1. amorphous InGaZnO<sub>4</sub>, In atom (bonded to 6 O; 3.76 Å from the defect) at an O vacancy holding one H (charge -1; as H on metal; the missing O was bonded to 1 In, 1 Ga and 2 Zn; nearest metals Ga at 2.0 Å, In at 2.1 Å, Zn at 2.3 Å, Zn at 2.4 Å and In at 3.6 Å): LAK on r2SCAN geometries (remark: such values missed their lab check, which had only other elements; a learned potential made the glass; it may ionize in a larger cell; metals trap two of the electrons, and in HSE06 such forms are almost never as stable as charge +1; the sign means little, as η is near 1) ¹¹⁵In quadrupole coupling C_Q (eQV_zz/h) 94 MHz